{"compound": "SrMgSi", "space_group": "Pnma", "method": "r2SCAN meta-GGA", "D_calc [g cm⁻³]": 3.05, "energy above the convex hull of competing phases [meV atom⁻¹]": 12, "crystal binding energy relative to isolated atoms [eV/atom]": 3.19}
{"compound": "Th3RuPt2Al3", "space_group": "No. 189", "method": "r2SCAN meta-GGA", "D_calc [g cm⁻³]": 11.18, "energy above the convex hull of competing phases [meV atom⁻¹]": -8, "crystal binding energy relative to isolated atoms [eV/atom]": 6.15, "D(EF) [per eV per atom]": 0.53}
{"compound": "Cd(OH)2", "space_group": "Pmn21", "method": "r2SCAN+D4", "D_calc [g cm⁻³]": 5.01, "energy above the convex hull of competing phases [meV atom⁻¹]": 23, "experiment": "Cd(OH)2 (P-3m1): density 4.79 g/cm³ (given as specific gravity)"}
{"compound": "Cs3Au3As2", "space_group": "No. 166", "method": "r2SCAN+rVV10", "D_calc [g cm⁻³]": 7.32, "energy above the convex hull of competing phases [meV atom⁻¹]": -56, "crystal binding energy relative to isolated atoms [eV/atom]": 3.08}
{"compound": "KAu2", "space_group": "No. 227", "system": "without spin polarization", "method": "r2SCAN meta-GGA", "D_calc [g cm⁻³]": 10.68, "crystal binding energy relative to isolated atoms [eV/atom]": 2.89, "D(EF) [per eV per atom]": 0.278}
{"compound": "BaZnSi2Te6", "space_group": "P1", "method": "r2SCAN+rVV10", "D_calc [g cm⁻³]": 5.21, "crystal binding energy relative to isolated atoms [eV/atom]": 3.44}
{"compound": "La2SbI2", "space_group": "R-3m", "method": "r2SCAN+D3", "D_calc [g cm⁻³]": 5.52, "energy above the convex hull of competing phases [meV atom⁻¹]": -49, "D(EF) [per eV per atom]": 0.37}
{"compound": "Sr2AuP", "space_group": "No. 11", "method": "r2SCAN meta-GGA", "D_calc [g cm⁻³]": 5.85, "crystal binding energy relative to isolated atoms [eV/atom]": 3.63}
{"compound": "RbCuCoF7", "space_group": "No. 4", "method": "r2SCAN+U", "D_calc [g cm⁻³]": 4.17, "energy above the convex hull of competing phases [meV atom⁻¹]": 7}
{"compound": "PaIr3B", "space_group": "Pm-3m", "method": "r2SCAN meta-GGA", "D_calc [g cm⁻³]": 17.69, "energy above the convex hull of competing phases [meV atom⁻¹]": 252, "crystal binding energy relative to isolated atoms [eV/atom]": 7.29, "D(EF) [per eV per atom]": 1.21}
{"compound": "Li2Ta2N3", "space_group": "No. 194", "method": "r2SCAN meta-GGA", "D_calc [g cm⁻³]": 10.33, "energy above the convex hull of competing phases [meV atom⁻¹]": 102, "crystal binding energy relative to isolated atoms [eV/atom]": 5.87, "D(EF) [per eV per atom]": 0.32}
{"compound": "Li3TaO4", "space_group": "P2/c", "method": "DFT (PBE)", "D_calc [g cm⁻³]": 5.74, "energy above the convex hull of competing phases [meV atom⁻¹]": -45, "crystal binding energy relative to isolated atoms [eV/atom]": 5.68}